Calculated properties

We ran r²SCANh on Mo₂ScTlO₈ in P-3m1 and found that its theoretical band gap is 4.77 eV. We ran DFT (r2SCAN) on FeNa₃O₄ in P2/c and found that its formation energy is -1.61 eV per atom.